formula; symmetry; case; functional; calculated band gap [eV]; observed
Ga2O3; Pbcn; (010) surface, 5.0 Å film; HSEsol; 2.87; bulk Ga2O3 (β, C2/m): optical gap = 4.55 eV (single crystal, (010) face, UV transmission)
Cs2Ga2As2O; C2/m, #12; -; r2SCAN meta-GGA; 1.31; -
CaPdNiP2; -; (100) film, about 8 Å thick, with Sr for the outermost Ca; GGA-PBEsol; 0.00; -
RuFeIrSi; F-43m; (110) surface, 4.2 Å film; r2SCAN meta-GGA; 0.00; -